First-principles data

α-cristobalite SiO2(101) with 2.4 OSiMe3 and 2.4 OH per nm², etch step (*O)Si(CH3)3 + COF2(g) → (*O)SiF(CH3)2 + CH3(COF)(g) (COF2 replacing CH3), 1.63 nm² cell
functional: rev-vdW-DF2//r2SCAN+rVV10
remark: not checked against measurements; a better way to the gas may need less
energy change on desorption of the gaseous product: 0.57 eV